compound	space group	system	experiment	method	result
B-type Sc₂O₃	-	at 1.5 GPa	Sc2O3 (cubic, Ia-3) at ambient pressure: band gap 6.0 eV	DFT (r2SCAN)	calculated lowest direct bandgap 4.327 eV
Al1 Bi2 In4 P3	I4̄m2	-	-	vdW-DF2	calculated energy gap 0.00 eV